Calculated properties

With DFT-PBEsol, we obtain for Pb5Hf3Ti2O15 (R3m) (at 5 GPa) a calculated direct band gap of 2.597 eV.
Calculations on MgRaAsH (No. 156) with DFT-HSE06 yield a calculated direct band gap of 2.861 eV and a directionally averaged hole effective mass (harmonic mean) of 0.789 m₀.
Calculations on Xe (P63/mmc) (at 2 GPa) with r2SCAN+D3(BJ) yield a directionally averaged hole effective mass (harmonic mean) of 1.077 m₀.
Calculations on Ba2SrCaSe3S (C2/m) (C2/m order with 50% unlike pairs) with N12 yield an electron band mass of 0.42 m₀.
With GFN1-xTB (tight binding), we obtain for TaSi5C6 (No. 115) a C33 of 310.2 GPa, a C44 of 117.2 GPa, a ν_VRH of 0.269, a longitudinal sound velocity vl (polycrystalline) of 8.337 km s⁻¹, a S-wave velocity of the polycrystalline material of 4.686 km s⁻¹ and an elastic Debye temperature θD of 683.3 K.
Calculations on SnFeLaSrO6 (No. 7) with DFT-HSE06 (remark: not the ground state) yield a magnetic moment per atom of 0.50 μ_B/atom.
With DFT-r2SCAN, we obtain for Co5Y2Sb2 (No. 123) a magnetic moment per atom of 0.67 μ_B/atom.
With MS-B86bl, we obtain for SnAuZr (No. 62) an average DOS within approximately ±0.4 eV of the Fermi level of 0.440 states/eV per atom.
In the lab, Ni3Sb (δ, Pmmn) shows a formation enthalpy of -75.3 kJ/mol, or -0.195 eV/atom. With DFT-HSE06, we obtain for Ni3Sb (I4/mmm) an enthalpy of formation of -0.17 eV per atom.
With DFT-PBEsol, we obtain for Al3Ga3In2P8 (No. 156) a directionally averaged hole effective mass (harmonic mean) of 0.318 m₀.
With DFT-PBEsol, we obtain for Rb2KAg3Sb2 (R-3m) an enthalpy of formation of -0.29 eV per atom.
With DFT-r2SCAN, we obtain for Ni9ScMg2 (No. 166) ((0001) biaxial strain, ε = -1%) an average DOS within approximately ±0.4 eV of the Fermi level of 0.865 states/eV per atom, a spin polarisation near the Fermi level of -36.85 %, a largest local spin magnetic moment μ_spin of 0.373 Bohr magnetons, an energy relative to the unstrained structure of 2.678 meV/atom and an average in-plane normal stress (+ tensile, − compressive) of -3.271 GPa.
Calculations on Pd4Ti3 (No. 139) with HSE12s yield a cell volume per atom of 15.4 A^3/atom.
Calculations on Mg2CoAl (P63/mmc) with DFT-PBEsol yield a C33 of 89.81 GPa, a C44 of 48.31 GPa, a ν_VRH of 0.292, a longitudinal sound velocity vl (polycrystalline) of 6.107 km s⁻¹, a S-wave velocity of the polycrystalline material of 3.310 km s⁻¹ and an elastic Debye temperature θD of 433.0 K.
Calculations on Bi4Ag2Au (No. 12) (same cell size and shape as AuAg2Sn4) with DFT-r2SCAN yield an elastic Debye temperature θD of 130.2 K.
Calculations on Sn2SeSO10 (No. 5) (at p = 4.5 GPa) with DFT-HSE06 yield a cell volume per atom of 13.0 A^3/atom.